DFT results

## In2TeSe4 (I4/m), at 600 K
r2SCAN+rVV10 results
κL along a in a single 100 nm grain: 1.0 W/m·K
κL ∥ b (within one 100 nm grain): 1.0 W/m·K
grain-interior phonon thermal conductivity parallel to c at 100 nm grain size: 1.4 W/m·K

## MnCO3 (P2/c), at a temperature of 600 K
r2SCAN+U results
κL along a in a single 100 nm grain: 2.1 W/m·K
κL ∥ b (within one 100 nm grain): 1.9 W/m·K
grain-interior phonon thermal conductivity parallel to c at 100 nm grain size: 1.9 W/m·K